Calculated properties

Compound	Symmetry	Case	Method	Remark	Highest zone-center phonon frequency [cm⁻¹]
CsSnH	Ama2	+1.5% shear strain between [010] and [100]	r2SCAN	without LO-TO splitting	1568